Crystal & System & Method & Remark & Co 2p3/2 core-level binding energy (CLBE, Fermi-level reference, aligned to one measured peak) [eV] \\
\hline
bare Co(0001) & surface Co atom (bonded to 9 Co, and to Zn of the adsorbate; level with the adsorbate-free surface's top heavy atom; one of 3 alike) beside the adsorbed product of the step ZnEt* → Zn* + Et* (earlier: ZnEt2 dissociates at its bond to Et), coverage 1.19 per nm² & r2SCAN ΔSCF on r2SCAN+rVV10 geometries & its lab check passed, but had no case like this; its calibration, in a metal, may not carry over; the product may have lower forms; about the mean of a spin-split line & 778.36 \\